{"compound": "Ga2MgBa2P4", "space_group": "C2/m", "method": "DFT-r2SCAN", "bulk over shear modulus": 1.75, "longitudinal sound speed [km/s]": 4.64, "transverse sound speed [km/s]": 2.64, "mean sound speed [km/s]": 2.93, "Debye temperature [K]": 304, "minimum lattice thermal conductivity [W/(m K)]": 0.67}
{"compound": "PrNaS2", "space_group": "R-3m", "method": "DFT-r2SCAN", "energy of formation [eV per atom]": -2.06}
{"compound": "Ga2MnS4", "space_group": "I-42m", "method": "DFT-r2SCAN", "hole mass (in the ab plane) [m_e]": 0.75, "hole mass (along c) [m_e]": 1.8}
{"compound": "Y3Sc3CuTe2", "space_group": "P-62m", "method": "DFT-r2SCAN", "mean Bader charge (Y) [e]": 1.26, "mean Bader charge (Sc) [e]": 0.87, "mean Bader charge (Cu) [e]": -2.67, "mean Bader charge (Te) [e]": -1.85}